First-principles data

Q: What does BLYP give for cubic strontium hafnate (under 6 GPa pressure)?
A: The atomic volume is 14.0 Å^3/atom.

Task: estimate the PBEsol result for orthorhombic Zr2ScKO6 [#38] (under 4 GPa pressure).
Answer: atomic volume 13.5 Å^3/atom

Q: What does PBEsol give for MgZn3O4 [Amm2] (-3.6% uniaxial strain along [010])?
A: The atomic volume is 11.7 Å^3/atom.

Task: estimate the PBE+D3(BJ) result for trigonal PbSiN2 [#156].
Answer: atomic volume 15.0 Å^3/atom

Task: estimate the PET-OMAD-S (machine-learned potential) result for orthorhombic Ca3AsSb [#25] (under biaxial strain of +2% in the (001) plane).
Answer: atomic volume 36.1 Å^3/atom

Q: What does r²SCAN+D3(BJ) give for trigonal Sn2TiSSe5 [#156] (+3% strain applied along the [11-20] axis)?
A: The atomic volume is 24.7 Å^3/atom.

Q: What does PBEsol give for rhombohedral ZnCdS2 [#160]?
A: The atomic volume is 22.0 Å^3/atom.

Q: What does PBEsol give for monoclinic YSc5N6 [#10]?
A: The atomic volume is 11.7 Å^3/atom.

Task: estimate the PBEsol result for IrPtSi2 [Pmn21].
Answer: atomic volume 14.5 Å^3/atom

Q: What does r²SCAN+D3(BJ) give for 2H-tin disulfide [#164] (-1% strain applied along the [1-100] axis)?
A: The atomic volume is 22.8 Å^3/atom.

Task: estimate the GFN1-xTB (tight binding) result for rhombohedral TaTi4C5 [#166].
Answer: atomic volume 9.3 Å^3/atom

Q: What does PBE+D3(BJ) give for orthorhombic AlB7N8 [#44]?
A: The atomic volume is 9.5 Å^3/atom.